two-atom system of uncharged Be and Si in free space, lowest state found, referenced to the free atoms by scalar-relativistic MP2 (remark: not checked against measurements; less sure, as one determinant describes the pair poorly) → potential energy of interaction with the atoms 2 Å apart -0.809 eV
rhombohedral ScCl in No. 166 by rev-vdW-DF2 (remark: not checked against measurements; open d shells are described poorly without a U) → harmonic formation enthalpy at 298 K relative to solid Sc and gaseous Cl2 at 1 bar -1.565 eV atom⁻¹
amorphous oxide with a metal composition of In:Ga:Zn = 1:3:2, Ga atom (bonded to 4 O; 2.31 Å from the defect) at an O vacancy holding one H (charge +1; as H on metal; the missing O was bonded to 1 In and 3 Ga; nearest metals Ga at 1.6 Å, Ga at 2.3 Å, In at 2.4 Å, Ga at 2.5 Å and Ga at 3.1 Å) by r2SCAN (remark: such values missed their lab check; a learned potential made the glass) → nuclear quadrupole coupling constant C_Q of ⁷¹Ga 37.1 MHz, η (EFG) 0.52
adsorbed RuO4 on β-Si3N4(0001) with surface densities of 6.0 nm⁻² OH and 6.0 nm⁻² NH, associative (non-dissociative) adsorption at 0.67 nm⁻² by r2SCAN+rVV10 (remark: not checked against measurements; the surface is metastable, as it has a lower form) → E_ads (negative for stable adsorption) -0.49 eV
clean Cu(111), reaction C4H10O3P* + H2O → BuPO3H2 + OH* at a full inhibitor layer of butylphosphonic acid (bound by BuPO3H2 → PC4H10O3* + ½ H2; 5.4 per nm²), 1.48 nm² supercell, gas pressure 10 Pa by transition-state theory on optB88-vdW//r2SCAN+rVV10 (remark: r2SCAN+rVV10 missed its lab check on layers' densities and losses; includes a rearrangement of the surface; other bonds change too) → log10 of the site-normalised net rate (s⁻¹) at 150 °C, parallel reactions not considered -13.3, log10 of the site-normalised net rate (s⁻¹) at 250 °C, parallel reactions not considered -9.0, log10 of the site-normalised net rate (s⁻¹) at 350 °C, parallel reactions not considered -6.1, log10 of the site-normalised net rate (s⁻¹) at 450 °C, parallel reactions not considered -4.3
near-interfacial V_O in an amorphous Al2O3/InGa3Zn2O8 bilayer, both layers amorphous, in the amorphous Al2O3, 0.7 Å away from interface 1 by HSE06 (remark: one site in one model; one charge is only metastable; this method missed its lab check) → (+1/0) charge transition level above the VBM of amorphous InGa3Zn2O8 3.34 eV
the aqueous cleavage of the Si-O bond of Si(OSiH3)(OH)2-OSiH3 (a cluster model of SiO2) by HF, 4 further explicit waters, etchant at 1 mol/L, associative path by ωB97M-V/C-PCM//B3LYP-D4 (remark: this method missed its lab check) → reactant-complex free energy at 25 °C, referenced to the free reactants 25.6 kJ mol⁻¹, free energy of the Si–F bond-forming transition state TS1 relative to the isolated reactants at 25 °C 69.3 kJ mol⁻¹, Gibbs free energy at 25 °C of adduct intermediate Int1 referenced to the infinitely separated reactants 48.2 kJ mol⁻¹, ΔG of the second intermediate vs. separated reactants (adduct, 25 °C) 50.0 kJ mol⁻¹, Gibbs free energy change for forming the third intermediate (adduct) from the isolated reactants at 25 °C 49.0 kJ mol⁻¹, Gibbs free energy of the product complex relative to the separated reactants at 25 °C 19.9 kJ mol⁻¹
H-passivated InN(0001), except at the reaction site, reaction GaH(g) + NH2* → NH(GaH2)* (insertion in a surface bond) at a surface In atom, three out of four top-layer atoms carry H, as does an In next to the site, 1.30 nm² simulation cell by r2SCAN+rVV10 (remark: the surface rearranged as it relaxed) → TS distance between the Ga and N atoms that become bonded 1.89 Å, TS distance between the Ga and H atoms that become bonded 1.76 Å, d(N–H) at the TS (bond cleaved) 1.58 Å, lower limit of the transition-state imaginary frequency 1306 cm⁻¹
CH3C(O)2CHC(CH3)O* + O* -> CH3C(O)2CHC(CH2)O* + OH* on Ru (10-11) by rev-vdW-DF2 (remark: this method missed its lab check; the barrier may be too low, as DFT didn't follow the whole path) → activation barrier with respect to the separately adsorbed reactants 1.21 eV
2×1-reconstructed clean Si(001) surface at −1.5% biaxial in-plane strain, reaction Bi (adatom) + Si (top layer) → Bi (top layer) + Si (adatom) (incorporation of an adatom), lateral cell area of 2.29 nm² by r2SCAN+rVV10 (remark: not checked against measurements) → E_incorp (negative if energetically favourable) -0.16 eV
gaseous TiEtCl, name: chloro(ethyl)titanium by ωB97M-V//ωB97X-D3(BJ) (remark: not a one-electron transition, so may not be a spectrum's first strong band) → ΔE_relax (cation, neutral geometry → cation geometry) -0.30 eV
elementary step SiHCl* → SiH* + Cl* on the Ru/Si-terminated (110) surface of RuSi in the CsCl structure type by harmonic transition-state theory on r2SCAN+rVV10//rev-vdW-DF2 (remark: the same calculation in rev-vdW-DF2 missed its lab check on barriers; the saddle has no imaginary mode on a rigid slab) → log10 of the forward rate constant in s⁻¹ at 200 °C 6.5, log10 of the forward rate constant in s⁻¹ at 300 °C 7.6, log10 of the forward rate constant in s⁻¹ at 400 °C 8.3, log10 kb (s⁻¹ per site, unit coverages) at 300 °C 11.9